{"formula": "Tm2Y2Fe13B4", "sg": "Cmmm", "xc": "PBE", "energy of formation [eV/atom]": -0.03}
{"formula": "Ca₂HfMnBi₄", "sg": "P4̄m2, tetragonal", "xc": "SevenNet-0 (machine-learned potential)", "energy of formation [eV/atom]": -0.34}
{"formula": "ZrSnS₃Se", "sg": "P3m1, trigonal", "xc": "PBE+D3(BJ)", "energy of formation [eV/atom]": -1.02}
{"formula": "ReMoS₂Se₂", "sg": "P3m1, trigonal", "xc": "PBE+D3(BJ)", "energy of formation [eV/atom]": -0.55}
{"formula": "Na₂BiNbO₆", "sg": "R3, rhombohedral", "xc": "PBE", "energy of formation [eV/atom]": -1.74}
{"formula": "In3Sn2", "sg": "C2/m", "xc": "LDA", "remark": "doubtful: it includes the strain energy of another functional's geometry", "energy of formation [eV/atom]": 0.03}
{"formula": "TiPt2S3Se3", "sg": "P3m1", "xc": "rev-vdW-DF2", "energy of formation [eV/atom]": -0.68}
{"formula": "WRe₃Se₅Te₃", "sg": "P3m1, trigonal", "xc": "rVV10", "energy of formation [eV/atom]": 0.02}